Si(100)-(2×1), with one Cl on each dimer atom, one impact of a neutral 50 eV Ar atom, incident at 75° from the normal, on a line that passes 0.97 Å from Cl 1.9 Å above the top and 0.70 Å from Cl 1.9 Å above the top, slab at 0 K, depths below the host's highest atom, negative above it | r2SCAN molecular dynamics (remark: one trajectory, not a mean) | kinetic energy of the projectile at t = 118.4 fs: 44.45 eV
graphite(0001), one impact of a neutral 5 eV Ar atom, incident at 45° from the normal, on a line that passes 1.90 Å from C at the top and 1.47 Å from C at the top, slab at 0 K, depths below the host's highest atom, negative above it | r2SCAN molecular dynamics (remark: the total energy wasn't well conserved; one trajectory, not a mean) | kinetic energy of the projectile at t = 80.6 fs: 2.54 eV | kinetic energy of the projectile at t = 98.8 fs: 2.71 eV | kinetic energy of the projectile at t = 117 fs: 2.77 eV | kinetic energy of the projectile at t = 135.2 fs: 2.79 eV | kinetic energy of the projectile at t = 153.3 fs: 2.79 eV
clean W(100) surface, one impact of a neutral 8 eV He atom, incidence along the surface normal, impact parameter 1.45 Å with respect to first-layer W and 1.35 Å with respect to W at 1.5 Å depth, surface temperature 0 K, depth counted downward from the top host atom | r2SCAN molecular dynamics (remark: one trajectory, not a mean) | kinetic energy of the projectile at t = 0.7 fs: 7.96 eV | kinetic energy of the projectile at t = 4 fs: 7.85 eV | kinetic energy of the projectile at t = 7.3 fs: 7.60 eV | kinetic energy of the projectile at t = 10.8 fs: 7.00 eV | kinetic energy of the projectile at t = 14.5 fs: 5.24 eV | kinetic energy of the projectile at t = 15.3 fs: 4.80 eV